Simulation summary

With HSE06 ΔSCF on r2SCAN+rVV10 geometries, we obtain for a surface O atom (bonded to 2 Hf, and to N of the adsorbate; accepting an H bond from O; 0.2 Å below the adsorbate-free surface's top heavy atom) beside reacted NF3 (split into NO (with O from the slab, on O) and 3 × F (on Hf)) on hydroxylated monoclinic HfO2(001), with 7.6 bridging OH per nm² (coverage 0.95 per nm²) (remark: its lab check passed, but had no case like this; other products may be lower; less sure, as electrons probably drifted into a level that the hole pulls down) a BE(O 1s) relative to E_vac of the surface prior to adsorption (single-line experimental calibration) of 536.80 eV and an O 1s binding energy shift relative to the substrate peak of 1.49 eV.
With HSE06 ΔSCF on r2SCAN+rVV10 geometries, we obtain for an O atom (in a molecule with no bond to the surface; bonded to H and P; donating an H bond to O; one of 2 alike) of intact adsorbed BuPO3H2 on α-cristobalite SiO2(101) with 2.4 OSiMe3 and 2.4 OH per nm² (coverage 0.61 per nm²) (remark: its lab check passed, but had no case like this; one of several forms of this termination) a BE(O 1s) relative to E_vac of the surface prior to adsorption (single-line experimental calibration) of 537.79 eV and an O 1s binding energy shift relative to the substrate peak of 0.56 eV.
Calculations on an O atom (in C4O4W; bonded to C, and to W of the surface) of the adsorbed product of the step W(CO)5* → W(CO)4* + CO* (earlier: W(CO)6 dissociates at its bond to CO) on adsorbate-free W (110) facet (areal coverage of 0.88 per square nanometer) with r2SCAN ΔSCF on r2SCAN+rVV10 geometries (remark: its lab check passed, but had no case like this; the product may have lower forms) yield an O 1s binding energy (referenced to the Fermi level, calibrated to one measured line) of 530.70 eV.
With PBEsol ΔSCF on r2SCAN+rVV10 geometries, we obtain for an O atom (in C3H8AlO2; bonded to H and Al) of the adsorbed product of the step O-AlMe(OiPr)* + H2O → O-Al(OH)(OiPr)* + CH4 (earlier: AlMe2(OiPr) monomer binds at O-H and loses Me as CH4) on amorphous Ta2O5 with 4.7 OH groups/nm² (areal coverage of 0.79 per square nanometer) (remark: its lab check passed, but had no case like this; one small patch, and a learned potential made the glass; the surface is metastable, as it has a lower form; the product may have lower forms) a BE(O 1s) relative to E_vac of the surface prior to adsorption (single-line experimental calibration) of 535.85 eV and an O 1s binding energy shift relative to the substrate peak of 0.51 eV.
Calculations on a surface O atom (bonded to W of the adsorbate; accepting an H bond from O; 1.6 Å above the adsorbate-free surface's top heavy atom) beside reacted WF6 (turned into F6OW (with O from the slab, on Al)) on AlN(10-10) with one OH adsorbed at each top-layer Al site and one H at each top-layer N site (areal coverage of 1.08 per square nanometer) with r2SCAN ΔSCF on r2SCAN+rVV10 geometries (remark: its lab check passed, but had no case like this; the surface is metastable, as it has a lower form; other products may be lower) yield a BE(O 1s) relative to E_vac of the surface prior to adsorption (single-line experimental calibration) of 536.70 eV.
Calculations on an O atom (bonded to C and Ti, and to Al of the surface; O-C 1.45 Å, O-Ti 1.95 Å, O-surface Al 1.84 Å) of intact adsorbed Ti(OiPr)4 on amorphous Al2O3 with 7.2 OH per nm² (coverage 0.45 per nm²) with r2SCAN ΔSCF on r2SCAN+rVV10 geometries (remark: its lab check passed, but had no case like this; one small patch, and a learned potential made the glass; the surface is metastable, as it has a lower form; a bond of the surface opens) yield a BE(O 1s) relative to E_vac of the surface prior to adsorption (single-line experimental calibration) of 537.41 eV, an O 1s binding energy shift relative to the substrate peak of 1.38 eV, an O 1s core-level shift excluding final-state screening, relative to the same line of the substrate of 1.56 eV and a final-state relaxation term in BE(O 1s) − BE(substrate O 1s) of -0.18 eV.
With HSE06 ΔSCF on r2SCAN+rVV10 geometries, we obtain for an O atom (in COS; bonded to C, and to Si of the surface) of reacted COS (inserted into a surface Si-Si bond) on OH- and H-passivated Si(100)-2×1 (one of each per dimer, OH lining one side of the row and H the other) (areal coverage of 0.85 per square nanometer) (remark: its lab check passed, but had no case like this; the surface is metastable, as it has a lower form; other products may be lower) a BE(O 1s) relative to E_vac of the surface prior to adsorption (single-line experimental calibration) of 536.74 eV.
Calculations on an O atom (bonded to C, and to Zn of the surface; accepting an H bond from O) of intact adsorbed CO on hydroxylated wurtzite ZnO(0001), with 5.6 bridging OH per nm² (coverage 0.92 per nm²) with HSE06 ΔSCF on r2SCAN+rVV10 geometries (remark: the slab has an unscreened polarization field; the slab's own field lowers the top's lines by roughly 0.2 eV against the substrate's; a bond of the surface opens) yield a BE(O 1s) relative to E_vac of the surface prior to adsorption (single-line experimental calibration) of 534.15 eV and an O 1s binding energy shift relative to the substrate peak of 1.03 eV.
With PBEsol ΔSCF on r2SCAN+rVV10 geometries, we obtain for a surface O atom (bonded to 2 Zr, and to C of the adsorbate; 0.1 Å above the adsorbate-free surface's top heavy atom) beside intact adsorbed CO2 on bare monoclinic ZrO2(-111) (coverage 0.75 per nm²) (remark: its lab check passed, but had no case like this) a BE(O 1s) relative to E_vac of the surface prior to adsorption (single-line experimental calibration) of 536.90 eV and an O 1s binding energy shift relative to the substrate peak of 1.56 eV.
With r2SCAN ΔSCF on r2SCAN+rVV10 geometries, we obtain for an O atom (in C6H14O3V; bonded to C and V; accepting an H bond from N; one of 2 alike) of the adsorbed product of the step N-H* + VO(OiPr)3 → N-VO(OiPr)2* + iPrOH on β-Si3N4 (0001) with surface densities of 6.0 nm⁻² for NH2 and 6.0 nm⁻² for NH (areal coverage of 0.67 per square nanometer) (remark: its lab check passed, but had no case like this; the product may have lower forms) a BE(O 1s) relative to E_vac of the surface prior to adsorption (single-line experimental calibration) of 535.55 eV.
Calculations on a surface O atom (bonded to 2 H and Ga; donating an H bond to O; 0.1 Å below the adsorbate-free surface's top heavy atom) beside reacted acetylacetone (enol) (split into C5H7O2 (on Ga) and H (on O)) on hydroxylated β-Ga2O3(010) at a terminal OH coverage of 5.8 nm⁻² and a bridging OH coverage of 5.8 nm⁻² (areal coverage of 0.73 per square nanometer) with r2SCAN ΔSCF on r2SCAN+rVV10 geometries (remark: its lab check passed, but had no case like this; other products may be lower) yield a BE(O 1s) relative to E_vac of the surface prior to adsorption (single-line experimental calibration) of 538.74 eV, an O 1s binding energy shift relative to the substrate peak of 3.01 eV, an O 1s core-level shift excluding final-state screening, relative to the same line of the substrate of 1.69 eV and a final-state relaxation term in BE(O 1s) − BE(substrate O 1s) of 1.32 eV.
Calculations on an O atom (bonded to C; one of 2 alike) of intact adsorbed Co(CO)3(NO) on (2×2)-O_fcc/Ir(111) at θ_O = 0.25 (areal coverage of 0.98 per square nanometer) with PBEsol ΔSCF on r2SCAN+rVV10 geometries (remark: its lab check passed, but had no case like this; partly dissociated, with a bond stretched by over 18%; at best metastable, as a reacted form is lower) yield an O 1s binding energy (referenced to the Fermi level, calibrated to one measured line) of 532.53 eV.
Calculations on an O atom (bonded to C and Hf) of intact adsorbed Hf(OEt)4 on adsorbate-free Ru (0001) facet (areal coverage of 0.63 per square nanometer) with r2SCAN ΔSCF on r2SCAN+rVV10 geometries (remark: its lab check passed, but had no case like this) yield an O 1s binding energy (referenced to the Fermi level, calibrated to one measured line) of 531.14 eV.
With HSE06 ΔSCF on r2SCAN+rVV10 geometries, we obtain for an O atom (in C4H11O3Ti; bonded to H and Ti; accepting an H bond from O, donating an H bond to O) of the adsorbed product of the step O-Ti(OEt)3* + H2O → O-Ti(OH)(OEt)2* + EtOH (earlier: Ti(OEt)4 monomer binds at O-H and loses OEt as EtOH) on hydroxylated anatase TiO2(001), with 4.7 terminal OH per nm² (coverage 0.78 per nm²) (remark: its lab check passed, but had no case like this; the real surface's full reconstruction is left out; the product may have lower forms) a BE(O 1s) relative to E_vac of the surface prior to adsorption (single-line experimental calibration) of 536.54 eV and an O 1s binding energy shift relative to the substrate peak of 0.78 eV.